* InBi (F-43m), (110) surface, 14.5 Å film: WC surface energy 0.3 J/m2
* wurtzite magnesium monoxide, (11-20) slab, 8.3 Å film: PBEsol surface energy 1.5 J/m2; vs observed: MgO (Fm-3m): mean surface energy = 1 J/m² (298 K)
* ZnHgSeTe (R3m), (11-20) slab, 6.5 Å film: PBE+D3 (remark: doubtful: it includes the strain energy of another functional's geometry) surface energy 0.4 J/m2
* CsI3 (Pnma), (001) surface, 15.7 Å film: PBE surface energy 0.1 J/m2
* delta1-molybdenum mononitride, (11-20) slab, 4.3 Å film: r2SCAN (remark: doubtful: it includes the strain energy of another functional's geometry) surface energy 2.2 J/m2
* antifluorite dilithium selenide, (110) slab, 17.0 Å film: r2SCAN surface energy 0.5 J/m2
* silicon(IV) oxide (Pna2_1), (100) slab, 5.1 Å film: PET-MAD-S 1.6 (machine-learned potential) surface energy 0.8 J/m2; vs observed: SiO2 (amorphous): mean surface energy = 0.259 J/m² (296 K, surface enthalpy, dried precipitated silica gel, heat of solution calorimetry)
* MoCrO4 (Cmmm), (100) surface, 6.5 Å film: PBE (remark: not the ground state) surface energy 0.8 J/m2
* L21 AlMn2V, (110) slab, 8.1 Å film: r2SCAN (remark: doubtful: it includes the strain energy of another functional's geometry) surface energy 2.1 J/m2
* ZrTiO4 (Pmma), (100) surface, 5.8 Å film: PBEsol surface energy 0.9 J/m2
* Y5Ru2 (C2/c), (001) surface, 3.6 Å film: PBE (remark: doubtful: it includes the strain energy of another functional's geometry) surface energy 1.2 J/m2
* hafnium titanate (P2_1), (001) slab, 10.1 Å film: PBEsol surface energy 2.6 J/m2